Simulation summary

r2SCAN meta-GGA predicts that a Zn atom (with a share of the trapped electrons; neighbours O at 1.95, 1.97 and 1.99 Å; nearest metal Ga at 2.44 Å; 1.52 Å from the defect) at an O vacancy (charge 0; the missing O was bonded to 2 Ga and 1 Zn; nearest metals Zn at 1.5 Å, Ga at 1.5 Å, Ga at 2.6 Å, In at 3.3 Å and In at 3.8 Å) in amorphous InGaZnO4 of low density (5.24 g/cm³) (remark: a learned potential made the glass; includes a lasting rearrangement of the glass) has an increase in s-electron count within the atomic sphere relative to the same atom without the defect of 0.05.
r2SCAN meta-GGA predicts that a Ga atom (with a share of the trapped electrons; neighbours O at 1.92, 1.93 and 1.99 Å; nearest metal In at 2.96 Å; 1.58 Å from the defect) at an O vacancy (charge 0; the missing O was bonded to 2 In and 1 Ga; nearest metals Ga at 1.6 Å, In at 1.9 Å, In at 2.6 Å, In at 3.5 Å and In at 3.7 Å) in amorphous multicomponent oxide with In, Ga and Zn cations in a mole ratio of 3:1:1 (remark: a learned potential made the glass; it may ionize in a larger cell) has an increase in s-electron count within the atomic sphere relative to the same atom without the defect of 0.13.
r2SCAN meta-GGA predicts that an In atom (with a share of the trapped electrons; neighbours O at 2.15, 2.19, 2.41, 2.41 and 2.47 Å; nearest metal In at 2.86 Å; 1.87 Å from the defect) at an O vacancy (charge 0; the missing O was bonded to 3 In and 1 Ga; nearest metals In at 1.5 Å, In at 1.9 Å, Ga at 2.4 Å, In at 2.8 Å and Zn at 3.2 Å) in amorphous multicomponent oxide with In, Ga and Zn cations in a mole ratio of 2:1:1 (remark: a learned potential made the glass; includes a lasting rearrangement of the glass) has an increase in s-electron count within the atomic sphere relative to the same atom without the defect of 0.10.
r2SCAN meta-GGA gives a Ga atom (with a share of the trapped electrons; neighbours O at 1.90, 1.98, 2.03 and 2.18 Å; nearest metal Ga at 2.53 Å; 1.55 Å from the defect) at an O vacancy holding one H (charge -1; as H on metal; the missing O was bonded to 3 Ga; nearest metals Ga at 1.4 Å, Ga at 1.6 Å, Ga at 2.2 Å, Ga at 3.4 Å and Zn at 3.4 Å) in amorphous Ga-Zn-O with Ga:Zn = 2:1 (remark: a learned potential made the glass; metals trap two of the electrons, and in HSE06 such forms are almost never as stable as charge +1) an increase in s-electron count within the atomic sphere relative to the same atom without the defect of 0.09.